DFT results

Crystal  Case  Method  Remark  Nuclear quadrupole coupling constant C_Q of ¹⁷O [MHz]
amorphous InGaZnO4 of low density (5.53 g/cm³)  O atom (bonded to 3 In; to 4 In without the defect; 3.84 Å from the defect) at interstitial H (charge -1; as H on metal; nearest metals In at 1.7 Å, Ga at 2.9 Å, In at 2.9 Å, Ga at 3.4 Å and Ga at 3.5 Å)  HSE06 on r2SCAN geometries  such values missed their lab check; a learned potential made the glass; usually not the lowest form at this charge; includes a lasting rearrangement of the glass  4.54